Calculated properties

O diffusion along the fcc Rh Σ3[1-10](112) STGB by RPBE (remark: the same calculation in r2SCAN missed its lab check) -> activation enthalpy of diffusion in the [1-10] direction, including any defect formation enthalpy 0.46 eV, activation enthalpy of diffusion in the [11-1] direction, including any defect formation enthalpy 1.26 eV, change in diffusion activation energy from bulk to boundary (direction of lowest activation energy) -0.87 eV, minimum Qgb plus segregation energy, relative to lattice diffusion -1.77 eV
Ni diffusion along the Σ5 (001) twist grain boundary in fcc Cu by RPBE (remark: the same calculation in r2SCAN missed its lab check; may depend on the cell's width) -> activation enthalpy of diffusion in the [310] direction, including any defect formation enthalpy 0.86 eV, activation enthalpy of diffusion in the [-130] direction, including any defect formation enthalpy 0.86 eV, change in diffusion activation energy from bulk to boundary (direction of lowest activation energy) -1.12 eV, minimum Qgb plus segregation energy, relative to lattice diffusion -1.11 eV